Simulation summary

According to DD-r2SCAN, a pair made of a C-site vacancy and Ge substituting for Si in 4H-SiC (hexagonal Si site plus cubic (k) C site, M(q = -1) = 1 μ_B, M(q = -2) = 0 μ_B) (remark: such barriers missed their lab check, and real ones can be far lower) has a classical capture barrier from the configuration-coordinate curves (electron capture at charge -1) of 0.01 eV, a Marcus capture barrier (electron capture at charge -1) of 0.00 eV and a Marcus capture barrier (hole capture at charge -2) of 1.83 eV.